r2SCAN meta-GGA gives BaPdF6 (R-3m) a bulk modulus K of 57 GPa.
r²SCAN+rVV10 gives calcium rhodium antimonide (Ca6RhSb2) (P-62m) a bulk modulus K of 42 GPa.
r2SCAN meta-GGA gives C15 Laves phase CeRh2 a bulk modulus K of 146 GPa. When CeRh2 (Fd-3m) is measured, the bulk modulus is 70 GPa (approximate value).
r²SCAN+rVV10 predicts that lanthanum aluminum carbide (La3AlC3) (Pmma) has a bulk modulus K of 66 GPa.
r2SCAN meta-GGA gives lithium holmium oxide (LiHoO2) (P21/c) a bulk modulus K of 117 GPa.
r2SCAN meta-GGA gives intermetallic Nb2CrFe3 (R-3m) a bulk modulus K of 167 GPa.
r²SCAN+rVV10 predicts that lanthanum bismuth telluride (La4BiTe7) (P-4m2) has a bulk modulus K of 58 GPa.
r²SCAN+rVV10 gives BiScSe2 (R-3m) a bulk modulus K of 58 GPa.
r2SCAN meta-GGA gives manganese indium titanium sulfide (MnInTiS3) (Cmcm) a bulk modulus K of 37 GPa.
r2SCAN meta-GGA gives intermetallic Ca2Mg2Zn15 (R-3m) a bulk modulus K of 72 GPa.
r²SCAN+rVV10 gives vacancy-ordered double perovskite Rb2TiBr6 a bulk modulus K of 18 GPa.
r2SCAN meta-GGA predicts that RePO5 (C2/c) has a bulk modulus K of 76 GPa.
r²SCAN+rVV10 gives GeTeSe (P21/m) a bulk modulus K of 26 GPa.
r2SCAN meta-GGA predicts that calcium bismuth palladium oxide (Ca2BiPdO6) (P21/c) has a bulk modulus K of 145 GPa.
r2SCAN meta-GGA gives intermetallic Ti6CrIr5 (Cmmm) a bulk modulus K of 235 GPa.
r2SCAN meta-GGA gives Y3Rh2Au (P4/mmm) a bulk modulus K of 107 GPa.